Computed values

Crystal, Symmetry, Case, Method, Calculated E_gap [eV], experiment
orthorhombic WAlO₄ (tungsten aluminum oxide), Immm, 10 GPa, DFT-PBEsol, 0.00, -
cubic Ru, Pm3̄n, -, LAK, 0.00, "Ru (phase not stated): band gap 0 eV (a metal, no gap)"
Rb2LiMnH6, P-3m1, -, CAM-B3LYP, 6.39, -
tetragonal intermetallic TiPd, P4/nmm, -, MS2, 0.00, -
LiTlTiF6, P312, +1.5% biaxial strain in the (0001) plane, DFT-r2SCAN, 3.71, -
HfMo2Si3C6, P3m1, -, M06-SX, 0.00, -
orthorhombic intermetallic RuCu₄Ni, Amm2, -, DFT-PBEsol, 0.00, -
La2InTe, R-3m, -, DFT (LDA), 0.00, -
Nb3Ru5Ir4, Pmmm, -, DFT-HSE06, 0.00, -
Mo2Al3, I4/mmm, +2.4% biaxial strain in the (001) plane, DFT (LDA), 0.00, -
orthorhombic TiSi₃O₈, Cmmm, -, GW (G0W0@r2SCAN), 4.21, -
rhombohedral CdHfF₆ (cadmium hafnium fluoride), R3̄, -, optB86b-vdW, 5.85, -